C9H8N4 (P21) by r2SCAN+rVV10 shifted to the HSE06 gap -> refractive index at long wavelengths 2.04, electronic permittivity 4.16, refractive index at 589 nm 2.27, birefringence at long wavelengths 0.347, birefringence at 589 nm 0.593, Abbe number 4.0
C6H2Cl4 (P21/c) by r2SCAN+rVV10 shifted to the HSE06 gap -> refractive index at long wavelengths 1.86, electronic permittivity 3.45, refractive index at 589 nm 1.91, birefringence at long wavelengths 0.417, birefringence at 589 nm 0.468, Abbe number 22
Cs3NiH5 (P4/mbm) by r2SCAN shifted to the HSE06 gap -> refractive index at long wavelengths 1.76, electronic permittivity 3.11, refractive index at 589 nm 1.83, birefringence at long wavelengths 0.009, birefringence at 589 nm 0.004, Abbe number 15
Cs2RbH3 (P-3m1) by r2SCAN+rVV10 shifted to the HSE06 gap -> refractive index at long wavelengths 1.68, electronic permittivity 2.83, refractive index at 589 nm 1.74, birefringence at long wavelengths 0.002, birefringence at 589 nm 0.002, Abbe number 15
InBS2 (R-3m) by r2SCAN shifted to the HSE06 gap -> refractive index at long wavelengths 2.80, electronic permittivity 7.82, refractive index at 589 nm 3.24, birefringence at long wavelengths 0.115, birefringence at 589 nm 0.199, onset of direct absorption at 1 per μm 2.32 eV
Sr3La2UAs6 (C2/m) by r2SCAN+rVV10 shifted to the HSE06 gap -> refractive index at long wavelengths 3.35, electronic permittivity 11.2, refractive index at 589 nm 3.99, birefringence at long wavelengths 0.229, birefringence at 589 nm 1.089, onset of direct absorption at 1 per μm 1.25 eV
K3RuCl2F6 (P-3m1) by r2SCAN shifted to the HSE06 gap -> refractive index at long wavelengths 1.68, electronic permittivity 2.83, refractive index at 589 nm 2.22, birefringence at long wavelengths 0.060, birefringence at 589 nm 0.709, onset of direct absorption at 1 per μm 2.10 eV
CuPtSbSe3 (P212121) by r2SCAN shifted to the HSE06 gap -> refractive index at long wavelengths 4.35, electronic permittivity 18.9, refractive index at 589 nm 4.33, birefringence at long wavelengths 0.399, birefringence at 589 nm 0.080, onset of direct absorption at 1 per μm 1.13 eV
RbNaPtH6 (P312) by r2SCAN shifted to the HSE06 gap -> refractive index at long wavelengths 1.71, electronic permittivity 2.94, refractive index at 589 nm 1.75, birefringence at long wavelengths 0.010, birefringence at 589 nm 0.012, Abbe number 26
CoPO4 (Pna21) by r2SCAN+U shifted to the HSE06 gap -> refractive index at long wavelengths 1.78, electronic permittivity 3.16, refractive index at 589 nm 1.88, birefringence at long wavelengths 0.030, birefringence at 589 nm 0.042, Abbe number 7.4
cooperite (PtS) by r2SCAN shifted to the HSE06 gap -> refractive index at long wavelengths 3.28, electronic permittivity 10.7, refractive index at 589 nm 3.76, birefringence at long wavelengths 0.526, birefringence at 589 nm 0.886, onset of direct absorption at 1 per μm 2.13 eV
K3TlBr6 (P21/c) by r2SCAN+rVV10 shifted to the HSE06 gap -> refractive index at long wavelengths 1.84, electronic permittivity 3.39, refractive index at 589 nm 1.93, birefringence at long wavelengths 0.010, birefringence at 589 nm 0.019, Abbe number 10